Computed values

Crystal, System, Method, Remark, Result
amorphous oxide with a metal composition of In:Ga:Zn = 1:2:1, nearest metal to an H on metal at an O vacancy holding one H (charge -1; with two electrons trapped on metals), r2SCAN ΔSCF, "not checked against measurements; a learned potential made the glass; without the cell's charged background, about 0.2 eV higher per unit of positive charge; some sites may ionize in a larger cell; some sites aren't minima in HSE06; some sites include a lasting rearrangement of the glass; most sites are probably less stable than at charge +1", "core-level Ga 2p binding-energy shift (relative to its element's mean in the defect-free film, mean over 8 sites where that is Ga) -0.30 eV; core-level Ga 2p binding-energy shift (relative to its element's mean in the defect-free film, lowest of 8 sites where that is Ga) -0.60 eV; core-level Ga 2p binding-energy shift (relative to its element's mean in the defect-free film, highest of 8 sites where that is Ga) -0.09 eV"
glassy InGaZnO₄, "Ga atom (neighbours O at 1.82, 1.84, 1.85 and 1.90 Å; nearest metal Ga at 3.01 Å; 3.55 Å from the defect) at interstitial H (charge +1; as a hydroxyl; nearest metals Ga at 2.4 Å, In at 2.6 Å, Ga at 2.8 Å, Ga at 2.9 Å and Zn at 3.0 Å)", LAK ΔSCF on r2SCAN geometries, "not checked against measurements; a learned potential made the glass; includes a lasting rearrangement of the glass; without the cell's charged background, about 0.2 eV higher per unit of positive charge", core-level Ga 2p binding-energy shift (relative to its element's mean in the defect-free film) 0.32 eV
glassy Ga₂O₃, "Ga atom (with a share of the trapped electrons; neighbours O at 1.89, 1.98, 2.03 and 2.04 Å; nearest metal Ga at 2.45 Å; 1.5 Å from the defect) at an O vacancy (charge 0; the missing O was bonded to 3 Ga; nearest metals Ga at 1.4 Å, Ga at 1.5 Å, Ga at 2.3 Å, Ga at 3.2 Å and Ga at 3.6 Å)", HSE06 ΔSCF on r2SCAN geometries, not checked against measurements; a learned potential made the glass, core-level Ga 2p binding-energy shift (relative to its element's mean in the defect-free film) -0.99 eV
Al₂O₃ film on a cation-terminated (001) In₀.₅Ga₀.₅As substrate, Ga atom (bonded to 3 As at 2.38 to 2.45 Å; 3.1 Å from the defect's centre; 3.1 Å into the In0.5Ga0.5As from the interface) at an As vacancy (charge +1; 4.8 Å into the In0.5Ga0.5As from the interface) in a stack, r2SCAN ΔSCF on HSE06 geometries, atoms' shifts narrowly missed their lab check; one small model of the interface; the alloy is an ordered stand-in, core-level Ga 2p binding-energy shift (relative to the mean line inside the In0.5Ga0.5As without the defect) 0.58 eV
amorphous In-Ga-Zn oxide (In:Ga:Zn = 4:1:1), "Ga atom (neighbours O at 1.87, 1.90 and 2.00 Å; H at 1.58 Å; nearest metal In at 3.05 Å; 1.58 Å from the defect) at an O vacancy holding one H (charge +1; as H on metal; the missing O was bonded to 1 In and 2 Ga; nearest metals Ga at 1.8 Å, In at 2.3 Å, Ga at 2.7 Å, In at 3.6 Å and In at 3.6 Å)", LAK ΔSCF on r2SCAN geometries, "not checked against measurements; a learned potential made the glass; without the cell's charged background, about 0.2 eV higher per unit of positive charge", core-level Ga 2p binding-energy shift (relative to its element's mean in the defect-free film) 0.01 eV
GaN/SiO₂ heterostructure formed on the polar surfaces of GaN, Ga atom (bonded to 3 N at 1.93 to 1.95 Å; 1.9 Å from the defect's centre; 5.9 Å into the GaN from the interface at the Ga face (0001) of GaN) at an N vacancy (charge +1; 5.9 Å into the GaN from the interface at the N face (000-1) of GaN) in a stack, r2SCAN ΔSCF on HSE06 geometries, atoms' shifts narrowly missed their lab check; one small model of the interface, core-level Ga 2p binding-energy shift (relative to the same atom without the defect) 0.55 eV
wurtzite GaN, "H-vacancy pair (Hᵢ–V_N), charge 0, atom: Ga with 3 N at 1.97 to 2.06 Å and 1 Ga at 2.70 Å, 1.8 Å from the defect", HSE06 ΔSCF on r2SCAN geometries, "such values missed their lab check, which had only other elements", core-level Ga 2p binding-energy shift (relative to the perfect crystal) -0.36 eV
amorphous In-Ga mixed oxide with a molar In-to-Ga ratio of 1:5, "Ga atom (with a share of the trapped electrons; neighbours O at 1.92, 1.93, 2.00 and 2.15 Å; nearest metal Ga at 2.44 Å; 1.85 Å from the defect) at an O vacancy (charge 0; the missing O was bonded to 3 Ga; nearest metals Ga at 1.5 Å, Ga at 1.8 Å, Ga at 2.1 Å, Ga at 3.2 Å and Ga at 3.5 Å)", HSE06 ΔSCF on r2SCAN geometries, not checked against measurements; a learned potential made the glass, core-level Ga 2p binding-energy shift (relative to its element's mean in the defect-free film) -0.67 eV